Calculated properties

At the HSE06 (relaxed in HSE06) level, V_O filled by one H in amorphous InGaZnO4 (cooling rate = 270 K/ps) (remark: a learned potential made the glass; not checked against measurements) shows a reaction energy per H for filling the vacancy with H from H2(g), standard deviation over sites (q = 0 empty, q = +1 filled, EF at CBM) of 0.30 eV and a reaction energy per H for filling the vacancy with H from H2(g), standard deviation over sites (q = +2 empty, q = +1 filled, EF at CBM) of 0.51 eV.